Calculated properties

Compound	Symmetry	Case	Functional	Energy given off on taking up solid Fe [eV per Fe atom]	Mass that the first step takes up as Fe [%]
NaFe2Al3O9	P-3	species: Fe	r²SCAN	3.43	11.6